α-Al2O3 (R-3c), Si on O's site, charge +4, Si relaxed off the site, like an interstitial beside a vacancy / PBEsol / silicon–oxygen separation (2 closest O atoms neighbouring Si or its initial position): 1.65 angstrom / k_stretch(Si–O) for the 2 nearest O neighbouring Si or its starting site: 24.1 eV/Å² / silicon–aluminum separation (2 closest Al atoms neighbouring Si or its initial position): 2.72 angstrom / k_stretch(Si–Al) for the 2 nearest Al neighbouring Si or its starting site: 3.5 eV/Å² / Si···Al contact distance for the 3rd to 4th closest of the Al atoms adjacent to Si or to its site before relaxation: 2.95 angstrom / Si–Al stretching force constant for the 3rd to 4th nearest Al among the neighbors of Si and of its initial site: 3.5 eV/Å²
monoclinic HfO₂ (P2₁/c, #14), Si_Hf defect, neutral, Si relaxed off the site / r2SCAN / minimum silicon–oxygen separation within the combined coordination environment of Si and its starting site: 1.64 angstrom / longitudinal spring constant between silicon and its nearest oxygen atom among the neighbors of its relaxed and initial positions: 20.0 eV/Å² / silicon–oxygen separation (2nd closest O atom neighbouring Si or its initial position): 1.67 angstrom / Si–O stretching force constant for the 2nd nearest O atom among the neighbors of Si and of its initial site: 16.9 eV/Å² / d(Si–O) for the 3rd closest O neighboring Si or its starting site: 1.71 angstrom / longitudinal spring constant between silicon and its 3rd nearest oxygen atom among the neighbors of its relaxed and initial positions: 11.8 eV/Å²